DFT results

## α-cristobalite SiO2(101) with 4.9 single silanols per nm², band of the skeletal bend at C bonded to Mo and O (mixed with the skeletal bend at Mo bonded to five C and O; the highest in wavenumber of 4 such; 2 modes per cell) at the reacting site after the step Mo(CO)6 → Mo(CO)5* + CO, 1.6 nm² cell
r²SCAN+rVV10 results
remark: the product may have lower forms
contribution of the assigned motion to the band: 47 %

## (001) face of silicon (2×1 structure, rest of the surface covered with H), band of the umbrella of SiH3 bonded to Ge (mixed with the umbrella of SiH3 bonded to Si; one mode per cell) at the reacting site after the step Si2H6(g) → SiH3* + SiH3* (at neighbouring atoms of two dimers in one row (bare Si and bare Ge)), 2.4 nm² cell
r²SCAN+rVV10 results
remark: the product may have lower forms
contribution of the assigned motion to the band: 70 %

## β-Si3N4(0001) with 6.0 NH2 and 6.0 NH per nm², band of the twist of NH2 bonded to Hf and Si (mixed with the wag of NH2 bonded to Hf and Si; 2 modes per cell) at the reacting site before the step N-HfCl3* + NH3 → N-HfCl2(NH2)* + HCl (earlier: HfCl4 binds at N-H and loses Cl as HCl), 1.5 nm² cell
r²SCAN+rVV10 results
contribution of the assigned motion to the band: 67 %